First-principles data

transition-state theory on r2SCAN-D4//PBE0-D3(BJ) predicts that the gas-phase reaction BMe2(OtBu) → BMe2(OH) + Me2C=CH2 (remark: not checked against measurements) has a log10 k_uni (s⁻¹) in the high-pressure limit at 200 °C of -8.1, a log10 k_uni (s⁻¹) in the high-pressure limit at 300 °C of -4.2 and a log10 k_uni (s⁻¹) in the high-pressure limit at 400 °C of -1.5.

transition-state theory on ωB97M-V//PBE0-D3(BJ) predicts that the gas-phase reaction ReO3(OiPr) → ReO3(OH) + propene (remark: not checked against measurements) has a log10 k_uni (s⁻¹) in the high-pressure limit at 200 °C of -6.3, a log10 k_uni (s⁻¹) in the high-pressure limit at 300 °C of -2.8 and a log10 k_uni (s⁻¹) in the high-pressure limit at 400 °C of -0.3.

transition-state theory on CCSD(T)//PBE0-D3(BJ) predicts that the gas-phase reaction Ti(OMe)3(OEt) → Ti(OH)(OMe)3 + C2H4 (remark: not checked against measurements) has a log10 k_uni (s⁻¹) in the high-pressure limit at 200 °C of -16.0, a log10 k_uni (s⁻¹) in the high-pressure limit at 300 °C of -10.7 and a log10 k_uni (s⁻¹) in the high-pressure limit at 400 °C of -7.0.

transition-state theory on r2SCAN-D4//PBE0-D3(BJ) gives the gas-phase reaction Cu(NEt2) → CuH + EtN=CHMe (remark: not checked against measurements) a log10 k_uni (s⁻¹) in the high-pressure limit at 200 °C of -2.0, a log10 k_uni (s⁻¹) in the high-pressure limit at 300 °C of 0.7 and a log10 k_uni (s⁻¹) in the high-pressure limit at 400 °C of 2.6.

transition-state theory on r2SCAN-D4//PBE0-D3(BJ) gives the gas-phase reaction BCl2(NHtBu) → BCl2(NH2) + Me2C=CH2 (remark: not checked against measurements) a log10 k_uni (s⁻¹) in the high-pressure limit at 200 °C of -15.5, a log10 k_uni (s⁻¹) in the high-pressure limit at 300 °C of -10.2 and a log10 k_uni (s⁻¹) in the high-pressure limit at 400 °C of -6.5.

transition-state theory on ωB97M(2)//PBE0-D3(BJ) predicts that the gas-phase reaction Sn(nPr)4 → SnH(nPr)3 + propene (remark: not checked against measurements) has a log10 k_uni (s⁻¹) in the high-pressure limit at 200 °C of -20.2, a log10 k_uni (s⁻¹) in the high-pressure limit at 300 °C of -14.2 and a log10 k_uni (s⁻¹) in the high-pressure limit at 400 °C of -10.0.

transition-state theory on r2SCAN-D4//PBE0-D3(BJ) gives the gas-phase reaction TiCl3(NEt2) → TiCl3(NHEt) + C2H4 (remark: not checked against measurements) a log10 k_uni (s⁻¹) in the high-pressure limit at 200 °C of -16.6, a log10 k_uni (s⁻¹) in the high-pressure limit at 300 °C of -11.3 and a log10 k_uni (s⁻¹) in the high-pressure limit at 400 °C of -7.5.

transition-state theory on r2SCAN-D4//PBE0-D3(BJ) predicts that the gas-phase reaction SnMe3(NHiPr) → SnHMe3 + HN=CMe2 (remark: not checked against measurements) has a log10 k_uni (s⁻¹) in the high-pressure limit at 200 °C of -10.9, a log10 k_uni (s⁻¹) in the high-pressure limit at 300 °C of -6.6 and a log10 k_uni (s⁻¹) in the high-pressure limit at 400 °C of -3.6.

transition-state theory on PBE0-D3(BJ) gives the gas-phase reaction Y(OiPr)3 → Y(OH)(OiPr)2 + propene (remark: not checked against measurements) a log10 k_uni (s⁻¹) in the high-pressure limit at 200 °C of -17.2, a log10 k_uni (s⁻¹) in the high-pressure limit at 300 °C of -11.9 and a log10 k_uni (s⁻¹) in the high-pressure limit at 400 °C of -8.1.

transition-state theory on r2SCAN-D4//ωB97M-V predicts that the gas-phase reaction SiH3(GeH3) → SiH2 + GeH4 (remark: not checked against measurements; the saddle lies below the separated products) has a log10 k_uni (s⁻¹) in the high-pressure limit at 200 °C of -12.0, a log10 k_uni (s⁻¹) in the high-pressure limit at 300 °C of -7.0 and a log10 k_uni (s⁻¹) in the high-pressure limit at 400 °C of -3.5.

transition-state theory on CCSD(T)//PBE0-D3(BJ) gives the gas-phase reaction SnCl3(NHtBu) → SnCl3(NH2) + Me2C=CH2 (remark: not checked against measurements) a log10 k_uni (s⁻¹) in the high-pressure limit at 200 °C of -16.4, a log10 k_uni (s⁻¹) in the high-pressure limit at 300 °C of -11.1 and a log10 k_uni (s⁻¹) in the high-pressure limit at 400 °C of -7.3.

transition-state theory on CCSD(T)//PBE0-D3(BJ) predicts that the gas-phase reaction SiH3(OSiH3) → SiH2 + SiH3(OH) (remark: not checked against measurements) has a log10 k_uni (s⁻¹) in the high-pressure limit at 200 °C of -24.4, a log10 k_uni (s⁻¹) in the high-pressure limit at 300 °C of -17.7 and a log10 k_uni (s⁻¹) in the high-pressure limit at 400 °C of -12.9.

transition-state theory on CCSD(T)//PBE0-D3(BJ) gives the gas-phase reaction SiCl3(NHiPr) → SiHCl3 + HN=CMe2 (remark: not checked against measurements) a log10 k_uni (s⁻¹) in the high-pressure limit at 200 °C of -19.5, a log10 k_uni (s⁻¹) in the high-pressure limit at 300 °C of -13.8 and a log10 k_uni (s⁻¹) in the high-pressure limit at 400 °C of -9.8.

transition-state theory on PBE0-D3(BJ) gives the gas-phase reaction As(OtBu)3 → As(OH)(OtBu)2 + Me2C=CH2 (remark: not checked against measurements) a log10 k_uni (s⁻¹) in the high-pressure limit at 200 °C of -9.2, a log10 k_uni (s⁻¹) in the high-pressure limit at 300 °C of -5.1 and a log10 k_uni (s⁻¹) in the high-pressure limit at 400 °C of -2.2.

transition-state theory on ωB97M(2)//PBE0-D3(BJ) predicts that the gas-phase reaction ZnH(OEt) → ZnH(OH) + C2H4 (remark: not checked against measurements) has a log10 k_uni (s⁻¹) in the high-pressure limit at 200 °C of -14.9, a log10 k_uni (s⁻¹) in the high-pressure limit at 300 °C of -9.9 and a log10 k_uni (s⁻¹) in the high-pressure limit at 400 °C of -6.4.

transition-state theory on r2SCAN-D4//PBE0-D3(BJ) gives the gas-phase reaction AsH2(vinyl) → AsH3 + C2H2 (remark: not checked against measurements) a log10 k_uni (s⁻¹) in the high-pressure limit at 200 °C of -25.5, a log10 k_uni (s⁻¹) in the high-pressure limit at 300 °C of -18.7 and a log10 k_uni (s⁻¹) in the high-pressure limit at 400 °C of -13.9.

transition-state theory on ωB97M-V//PBE0-D3(BJ) gives the gas-phase reaction GaMe2(vinyl) → GaHMe2 + C2H2 (remark: not checked against measurements) a log10 k_uni (s⁻¹) in the high-pressure limit at 200 °C of -11.3, a log10 k_uni (s⁻¹) in the high-pressure limit at 300 °C of -7.0 and a log10 k_uni (s⁻¹) in the high-pressure limit at 400 °C of -3.9.

transition-state theory on CCSD(T)//PBE0-D3(BJ) gives the gas-phase reaction SiF3(NiPr2) → SiF3(NHiPr) + propene (remark: not checked against measurements) a log10 k_uni (s⁻¹) in the high-pressure limit at 200 °C of -19.2, a log10 k_uni (s⁻¹) in the high-pressure limit at 300 °C of -13.4 and a log10 k_uni (s⁻¹) in the high-pressure limit at 400 °C of -9.4.

transition-state theory on ωB97M(2)//PBE0-D3(BJ) predicts that the gas-phase reaction SeH(OEt) → SeH(OH) + C2H4 (remark: not checked against measurements) has a log10 k_uni (s⁻¹) in the high-pressure limit at 200 °C of -14.2, a log10 k_uni (s⁻¹) in the high-pressure limit at 300 °C of -9.3 and a log10 k_uni (s⁻¹) in the high-pressure limit at 400 °C of -5.9.

transition-state theory on PBE0-D3(BJ) gives the gas-phase reaction GaH2(SH) → GaH + H2S (remark: not checked against measurements) a log10 k_uni (s⁻¹) in the high-pressure limit at 200 °C of -10.6, a log10 k_uni (s⁻¹) in the high-pressure limit at 300 °C of -6.3 and a log10 k_uni (s⁻¹) in the high-pressure limit at 400 °C of -3.3.

transition-state theory on r2SCAN-D4//PBE0-D3(BJ) gives the gas-phase reaction SnMe3(O2CH) → SnHMe3 + CO2 (remark: not checked against measurements) a log10 k_uni (s⁻¹) in the high-pressure limit at 200 °C of -3.0, a log10 k_uni (s⁻¹) in the high-pressure limit at 300 °C of -0.2 and a log10 k_uni (s⁻¹) in the high-pressure limit at 400 °C of 1.8.

transition-state theory on PBE0-D3(BJ) gives the gas-phase reaction In(OEt) → In(OH) + C2H4 (remark: not checked against measurements) a log10 k_uni (s⁻¹) in the high-pressure limit at 200 °C of -14.4, a log10 k_uni (s⁻¹) in the high-pressure limit at 300 °C of -9.4 and a log10 k_uni (s⁻¹) in the high-pressure limit at 400 °C of -6.0.

transition-state theory on r2SCAN-D4//PBE0-D3(BJ) gives the gas-phase reaction SnMe3(NiPr2) → SnHMe3 + iPrN=CMe2 (remark: not checked against measurements) a log10 k_uni (s⁻¹) in the high-pressure limit at 200 °C of -10.6, a log10 k_uni (s⁻¹) in the high-pressure limit at 300 °C of -6.4 and a log10 k_uni (s⁻¹) in the high-pressure limit at 400 °C of -3.5.

transition-state theory on ωB97M(2)//PBE0-D3(BJ) gives the gas-phase reaction Mg(NEt2)2 → MgH(NEt2) + EtN=CHMe (remark: not checked against measurements) a log10 k_uni (s⁻¹) in the high-pressure limit at 200 °C of -1.2, a log10 k_uni (s⁻¹) in the high-pressure limit at 300 °C of 1.4 and a log10 k_uni (s⁻¹) in the high-pressure limit at 400 °C of 3.2.

transition-state theory on r2SCAN-D4//PBE0-D3(BJ) predicts that the gas-phase reaction BiH2(OEt) → BiH2(OH) + C2H4 (remark: not checked against measurements) has a log10 k_uni (s⁻¹) in the high-pressure limit at 200 °C of -11.3, a log10 k_uni (s⁻¹) in the high-pressure limit at 300 °C of -6.9 and a log10 k_uni (s⁻¹) in the high-pressure limit at 400 °C of -3.8.

transition-state theory on ωB97M-V//PBE0-D3(BJ) predicts that the gas-phase reaction Hf(OiPr)4 → HfH(OiPr)3 + Me2CO (remark: not checked against measurements; the saddle lies below the separated products) has a log10 k_uni (s⁻¹) in the high-pressure limit at 200 °C of -7.3, a log10 k_uni (s⁻¹) in the high-pressure limit at 300 °C of -3.8 and a log10 k_uni (s⁻¹) in the high-pressure limit at 400 °C of -1.3.

transition-state theory on r2SCAN-D4//PBE0-D3(BJ) gives the gas-phase reaction ZnHCl → Zn + HCl (remark: not checked against measurements; the program warned about an electronic state) a log10 k_uni (s⁻¹) in the high-pressure limit at 200 °C of -15.7, a log10 k_uni (s⁻¹) in the high-pressure limit at 300 °C of -10.5 and a log10 k_uni (s⁻¹) in the high-pressure limit at 400 °C of -6.8.

transition-state theory on r2SCAN-D4//PBE0-D3(BJ) predicts that the gas-phase reaction ZrCp2(OiPr)2 → ZrCp2(OH)(OiPr) + propene (remark: not checked against measurements) has a log10 k_uni (s⁻¹) in the high-pressure limit at 200 °C of -13.4, a log10 k_uni (s⁻¹) in the high-pressure limit at 300 °C of -8.6 and a log10 k_uni (s⁻¹) in the high-pressure limit at 400 °C of -5.2.

transition-state theory on CCSD(T)//PBE0-D3(BJ) predicts that the gas-phase reaction P(OEt)3 → P(OH)(OEt)2 + C2H4 (remark: not checked against measurements) has a log10 k_uni (s⁻¹) in the high-pressure limit at 200 °C of -14.9, a log10 k_uni (s⁻¹) in the high-pressure limit at 300 °C of -10.0 and a log10 k_uni (s⁻¹) in the high-pressure limit at 400 °C of -6.4.

transition-state theory on r2SCAN-D4//PBE0-D3(BJ) gives the gas-phase reaction Te(NEtMe)2 → TeH(NEtMe) + MeN=CHMe (remark: not checked against measurements) a log10 k_uni (s⁻¹) in the high-pressure limit at 200 °C of -3.6, a log10 k_uni (s⁻¹) in the high-pressure limit at 300 °C of -0.6 and a log10 k_uni (s⁻¹) in the high-pressure limit at 400 °C of 1.6.

transition-state theory on CCSD(T)//PBE0-D3(BJ) gives the gas-phase reaction AlH2(NEtMe) → AlH2(NHMe) + C2H4 (remark: not checked against measurements) a log10 k_uni (s⁻¹) in the high-pressure limit at 200 °C of -21.3, a log10 k_uni (s⁻¹) in the high-pressure limit at 300 °C of -15.2 and a log10 k_uni (s⁻¹) in the high-pressure limit at 400 °C of -10.9.

transition-state theory on ωB97M-V//PBE0-D3(BJ) gives the gas-phase reaction HfEt(OMe)3 → HfH(OMe)3 + C2H4 (remark: not checked against measurements) a log10 k_uni (s⁻¹) in the high-pressure limit at 200 °C of -3.9, a log10 k_uni (s⁻¹) in the high-pressure limit at 300 °C of -1.0 and a log10 k_uni (s⁻¹) in the high-pressure limit at 400 °C of 1.2.